When the gas-phase dissociation SnCl3(SMe)⁻ → SnCl3⁻ + SMe is calculated with ωB97M-V//ωB97X-D3(BJ) (remark: not checked against measurements), the D(0 K) is 0.76 eV.
We ran ωB97M-V//ωB97X-D3(BJ) on the gas-phase dissociation Hf(NMe2)(OH)⁻ → Hf(NMe2) + OH⁻ (remark: not checked against measurements) and found that its D(0 K) is 3.96 eV.
When the gas-phase dissociation MoO2Me⁺ → Mo(O)Me⁺ + O is calculated with ωB97M-V//ωB97X-D3(BJ) (remark: not checked against measurements), the D(0 K) is 5.24 eV.
When CH2CN⁻(g) → CN(g) + CH2⁻(g) (parent molecule: cyanomethyl radical) is calculated with ωB97M-V//ωB97X-D3(BJ) (remark: not checked against measurements), the D(0 K) is 7.07 eV.
When the gas-phase dissociation InCpMe⁺ → InCp + CH3⁺ is calculated with ωB97M-V//ωB97X-D3(BJ) (remark: not checked against measurements), the D(0 K) is 4.17 eV.
When gas-phase fragmentation of the ZnH(SiH3)⁻ anion to Zn(SiH3)⁻ and atomic hydrogen is calculated with ωB97M-V//ωB97X-D3(BJ) (remark: not checked against measurements), the D(0 K) is 1.99 eV.
We ran ωB97M-V//ωB97X-D3(BJ) on the gas-phase dissociation SnCl3(OMe)⁺ → SnCl3 + OCH3⁺ (rearranged) (remark: not checked against measurements) and found that its D(0 K) is 0.25 eV.
We ran ωB97M-V//ωB97X-D3(BJ) on the gas-phase dissociation AlMe2(NCO)⁺ → AlMe2⁺ + NCO (remark: not checked against measurements) and found that its D(0 K) is 2.07 eV.